We ran r2SCAN on r2SCAN+rVV10 geometries on a Cl atom (in BCl2; bonded to B; one of 2 alike) of reacted BCl3 (split into BCl2 (on Ge) and Cl (on Si)) on clean, dimerized Si0.5Ge0.5(100) with p(2x2) dimer buckling (surface concentration Γ = 0.82 nm⁻²) (remark: one random arrangement of the alloy; other products may be lower) and found that its Bader charge of Cl (ground state) is -0.70 e, its Bader charge of Cl (with the core hole, counting its charge) is 0.01 e and its adsorbate's gain of Bader electrons with the core hole (which overstates the charge transfer) is 0.43.

We ran r2SCAN on r2SCAN+rVV10 geometries on a Cl atom (bonded to Hf of the surface; accepting an H bond from N, accepting an H bond from O) of reacted HCl (split into Cl (on Hf) and H (on O)) on aminated monoclinic HfO2(001), with 3.8 bridging NH2 and 3.8 bridging OH per nm² (coverage 0.95 per nm²) (remark: the surface is metastable, as it has a lower form; other products may be lower) and found that its Bader charge of Cl (ground state) is -0.74 e, its Bader charge of Cl (with the core hole, counting its charge) is 0.03 e and its adsorbate's gain of Bader electrons with the core hole (which overstates the charge transfer) is 0.23.

When the fluorine-chlorine pair (F_O–Cl_O) in sapphire (aluminum oxide) (charge -2, atom: Cl with 4 Al at 2.19 to 2.48 Å, 1 F at 2.34 Å and 5 O at 2.69 to 2.71 Å, part of the defect) is calculated with DFT-r2SCAN (remark: leaves out electrons in basins with no nucleus), the Bader charge of Cl (ground state) is -0.92 e.

When Cl trapped at a vacancy of N in Ti2CN in I41/amd (Cl environment Ti_6C_8N_4) is calculated with DFT-r2SCAN, the Bader charge of Cl is -0.86 e and the Bader volume of Cl is 15.2 Å³.

We ran r2SCAN on r2SCAN+rVV10 geometries on a Cl atom (in Cl5W; bonded to W; Cl-W 2.31 Å) of reacted WCl6 (split into Cl5W (on O and Zr) and Cl (on Zr)) on bare, unpassivated (-111) surface of the monoclinic polymorph of ZrO2 (surface concentration Γ = 0.75 nm⁻²) (remark: other products may be lower) and found that its Bader charge of Cl (ground state) is -0.46 e.

When a Cl atom (in ClOV; bonded to V) of the adsorbed product of the step O-H* + O-VOCl2* → (O)2VOCl* + HCl (earlier: VOCl3 binds at O-H and loses Cl as HCl) on OH-terminated amorphous SiO2 (4.1 OH nm⁻²) (surface concentration Γ = 0.69 nm⁻²) is calculated with r2SCAN on r2SCAN+rVV10 geometries (remark: one small patch, and a learned potential made the glass; the surface is metastable, as it has a lower form; the product may have lower forms), the Bader charge of Cl (ground state) is -0.45 e, the Bader charge of Cl (with the core hole, counting its charge) is 0.16 e and the adsorbate's gain of Bader electrons with the core hole (which overstates the charge transfer) is 0.31.

We ran r2SCAN on r2SCAN+rVV10 geometries on a Cl atom (bonded to Sn; Cl-Sn 2.34 Å) of intact adsorbed SnCl4 on Si(100)-(2×1), with one OH and one H on each dimer, and every OH on the same side of the row (coverage 0.85 per nm²) (remark: the surface is metastable, as it has a lower form; at best metastable, as a reacted form is lower) and found that its Bader charge of Cl (ground state) is -0.55 e.

When a Cl atom (bonded to Si of the surface) of reacted SiMe3Cl (split into C3H9Si (on N) and Cl (on Si)) on clean β-Si3N4(10-10) slab (surface concentration Γ = 0.76 nm⁻²) is calculated with r2SCAN on r2SCAN+rVV10 geometries (remark: other products may be lower), the Bader charge of Cl (ground state) is -0.76 e, the Bader charge of Cl (with the core hole, counting its charge) is 0.02 e and the adsorbate's gain of Bader electrons with the core hole (which overstates the charge transfer) is 0.20.

When a Cl atom (bonded to Ti of the surface; one of 3 alike) of reacted WCl6 (split into Cl3W (on Si and Ti) and 3 × Cl (on Ti)) on bare (001) surface of C54-TiSi2 (surface concentration Γ = 0.64 nm⁻²) is calculated with r2SCAN on r2SCAN+rVV10 geometries (remark: the thin slab distorts; the surface is metastable, as it has a lower form; other products may be lower), the Bader charge of Cl (ground state) is -0.61 e, the Bader charge of Cl (with the core hole, counting its charge) is 0.00 e, the adsorbate's gain of Bader electrons with the core hole (which overstates the charge transfer) is 0.51 and the range of the initial-state Cl 2p3/2 shifts over the like atoms (highest less lowest) is 0.07 eV.

We ran r2SCAN on r2SCAN+rVV10 geometries on a Cl atom (bonded to B; accepting 2 H bonds from O; one of 3 alike) of intact adsorbed BCl3 on AlN(0001) with 75% OH and 25% H2O on the top-layer Al sites (surface concentration Γ = 1.00 nm⁻²) (remark: the slab has an unscreened polarization field; the surface is metastable, as it has a lower form; a bond of the surface opens) and found that its Bader charge of Cl (ground state) is -0.70 e, its Bader charge of Cl (with the core hole, counting its charge) is 0.03 e, its adsorbate's gain of Bader electrons with the core hole (which overstates the charge transfer) is 0.17 and its range of the initial-state Cl 2p3/2 shifts over the like atoms (highest less lowest) is 0.16 eV.

When a Cl atom (bonded to W) of intact adsorbed WCl5 on bare NiSi(010), in the setting Pnma, whose b is the shortest axis (coverage 0.89 per nm²) is calculated with r2SCAN on r2SCAN+rVV10 geometries (remark: the thin slab distorts; the surface is metastable, as it has a lower form; at best metastable, as a reacted form is lower; a charge-transfer final state, so the main line may lie higher), the Bader charge of Cl (with the core hole, counting its charge) is 0.02 e and the adsorbate's gain of Bader electrons with the core hole (which overstates the charge transfer) is 0.87.

When Cl on Te's site next to Na on Cd's site in zinc-blende CdTe in F-43m (charge 0, atom: Cl with 1 Na at 2.69 Å and 3 Cd at 2.86 to 2.88 Å, part of the defect) is calculated with DFT-r2SCAN, the Bader charge of Cl (ground state) is -0.74 e.

When a Cl atom (bonded to C, and to Cu of the surface; one of 2 alike) of intact adsorbed CCl4 on bare (111)-oriented copper surface (surface concentration Γ = 1.14 nm⁻²) is calculated with r2SCAN on r2SCAN+rVV10 geometries (remark: at best metastable, as a reacted form is lower), the Bader charge of Cl (ground state) is -0.16 e, the Bader charge of Cl (with the core hole, counting its charge) is 0.13 e and the adsorbate's gain of Bader electrons with the core hole (which overstates the charge transfer) is 0.87.

When a Cl atom (in Cl2Ti; bonded to Ti, and to 2 Ta of the surface; one of 2 alike) of the adsorbed product of the step TiCl3* → TiCl2* + Cl* (earlier: TiCl4 dissociates at its bond to Cl) on bare (110)-oriented tantalum surface (surface concentration Γ = 0.81 nm⁻²) is calculated with r2SCAN on r2SCAN+rVV10 geometries (remark: may be in another magnetic state; the product may have lower forms), the Bader charge of Cl (ground state) is -0.75 e, the Bader charge of Cl (with the core hole, counting its charge) is -0.17 e and the adsorbate's gain of Bader electrons with the core hole (which overstates the charge transfer) is 0.61.

We ran r2SCAN on r2SCAN+rVV10 geometries on a Cl atom (in Cl2HHfO; bonded to Hf; accepting an H bond from O; one of 2 alike) of the adsorbed product of the step O-HfCl3* + H2O → O-HfCl2(OH)* + HCl (earlier: HfCl4 binds at O-H and loses Cl as HCl) on OH-terminated amorphous InGaZnO4 (6.9 OH nm⁻²) (surface concentration Γ = 0.86 nm⁻²) (remark: one small patch, and a learned potential made the glass; the surface is metastable, as it has a lower form; the product may have lower forms) and found that its Bader charge of Cl (ground state) is -0.72 e, its Bader charge of Cl (with the core hole, counting its charge) is 0.03 e, its adsorbate's gain of Bader electrons with the core hole (which overstates the charge transfer) is 0.20 and its range of the initial-state Cl 2p3/2 shifts over the like atoms (highest less lowest) is 0.20 eV.